Computed values

At the DFT (PBE) level, TiNb2MoN4 in P-3m1 (-1.5% biaxial strain in the (0001) plane) shows a density of states within about 0.2 eV of the Fermi level of 0.373 states/eV per atom.

According to DFT (PBEsol), NaZnO₄ in P2/m, no. 10 has a density of 3.942 g/cm³, a mean distance to the nearest neighbour of 1.668 Å, a lattice constant a of 3.952 Å, a lattice constant b of 3.167 Å, a lattice constant c of 5.132 Å and a β of the conventional cell of 92.16 °.

According to MACE-MPA-0 (machine-learned potential), In₂Al₃BN₆ in P3m1, no. 156 (remark: without LO-TO splitting) has a highest zone-center phonon frequency of 1013 cm⁻¹.

At the DFT (LDA) level, W₂Mo₂S₃Se₅ in P3m1, no. 156 (-3% biaxial strain in the (0001) plane, other dimensions held) shows a hole mass (harmonic mean over directions) of 1.163 m_e.

At the rigid-ion Morse (force field) level, Ba₃ZrTi₂O₉ in P4mm, no. 99 (-3.6% biaxial strain in the (001) plane, other dimensions held) (remark: doubtful) shows an energy relative to the unstrained cell of 48.94 meV/atom and a mean in-plane stress, positive in tension of -17.89 GPa.

According to DFT (PBEsol), FeCoB2 in P21/m (-3% biaxial strain in the (100) plane, other dimensions held) has a net magnetic moment of 0.24 μB per atom.

According to DFT (PBE), Sn₃N₂P₂ in Pm, no. 6 has a density of states within about 0.4 eV of the Fermi level of 0.183 states/eV per atom.

At the DFT (r2SCAN) level, Bi₃SbSeTe₅ in Cm, no. 8 shows a formation energy of -0.25 eV per atom.

According to DFT (PBEsol), SnGe₄S₅ in R3m, no. 160 has a density of 4.696 g/cm³, a mean distance to the nearest neighbour of 2.604 Å, a lattice constant a of 3.807 Å, a lattice constant c of 48.12 Å and a mean distance from the S site to its first shell of neighbours of 2.697 Å.

According to DFT (PBEsol), Na₂MgSe₂ in Ibam, no. 72 (-1.2% uniaxial strain along [001]) has an energy relative to the unstrained cell of 0.524 meV/atom and a uniaxial stress, positive in tension of -0.385 GPa.

According to PET-OMat-S (machine-learned potential), bcc Fe (+4.5% biaxial strain in the (111) plane, other dimensions held) has an energy relative to the unstrained cell of 45.82 meV/atom and a mean in-plane stress, positive in tension of 14.07 GPa.

According to rev-vdW-DF2, Sn₂Mo₂SSe₇ in P3m1, no. 156 (+0.8% biaxial strain in the (11-20) plane) has a lattice constant a of 3.489 Å, a lattice constant c of 26.21 Å, a density of 6.129 g/cm³, a mean distance to the nearest neighbour of 2.643 Å, a shortest distance from Mo to its first shell of neighbours of 2.478 Å and a longest distance from Mo to its first shell of neighbours of 2.600 Å.